Computed values

1. BaSr2Tl3S3Cl3 (Cm): sX-LDA energy of mixing from SrTlSCl and BaTlSCl in the R3m structure -1.453 meV/atom
2. Ba2SrTl3S3Cl3 (Cm): HSE06 (remark: doubtful: it includes the strain energy of another functional's geometry) energy of mixing from SrTlSCl and BaTlSCl in the R3m structure 0.438 meV/atom